Simulation summary

Compound; Symmetry; System; Functional; Remark; Result
strontium calcium platinum oxide Sr7CaPt2O12; R32, No. 155; (02-21) surface plane, top layer O (out of Sr2O2), then O and Sr, from the bulk band edges; DFT-HSE06; -; ionization potential (IP) 5.25 eV
ordered Sc0.25Ga0.75N; Cm, No. 8; (010) surface plane, top layer ScGa3N4, then ScGa3N4; DFT-r2SCAN; -; "energy of filled surface states above the top of the valence band 0.20 eV; mean in-plane tensile surface stress -0.1 N/m"
calcium bismuth fluoride Ca5Bi3F; I4/mcm, No. 140; Bi self-interstitial (Bi_i), under the most favorable growth conditions for the defect; r2SCAN+rVV10 with HSE06 band edges; further charges may be stable; "defect formation energy at the valence band maximum (q = 0) 1.95 eV; defect formation energy at the valence band maximum (q = -1) 1.96 eV"
RhAu2Zn3 intermetallic; P4/mmm, No. 123; (100) surface plane, top layer RhAu2, then 3 Zn and, on the other side, top layer 3 Zn, then RhAu2; DFT-r2SCAN; -; "averaged surface energy E_surf 1.46 J/m^2; mean surface stress (fxx + fyy)/2 (tension positive) 1.3 N/m"
C18H16CdN14O2; P-1, No. 2; (10-1) surface plane, top layer 2 H, then C, from the bulk band edges; r2SCAN+rVV10; -; electron affinity (EA) 2.70 eV
SrCa2Bi2; P-3m1; (0001) surface, ending in Ca over Bi; r2SCAN+rVV10; -; "unoccupied surface-state position below the conduction band edge 0.17 eV; mean in-plane tensile surface stress 0.6 N/m"
Ga4CdSb4Se; R3m, No. 160; Se vacancy (VSe), under the most favorable growth conditions for the defect; r2SCAN+rVV10 with HSE06 band edges; -; "defect formation energy at the valence band maximum (q = +2) 2.10 eV; defect formation energy at the valence band maximum (q = +1) 2.14 eV; defect formation energy at the valence band maximum (q = 0) 1.46 eV; defect formation energy at the valence band maximum (q = -1) 2.10 eV; defect formation energy at the valence band maximum (q = -2) 2.75 eV"
wolframite-type VInO4; -; Mo on the vanadium site (Mo_V); r2SCAN with HSE06 band edges; further charges may be stable; luminescence band width at 300 K for capture of a hole by the defect with charge 0 0.46 eV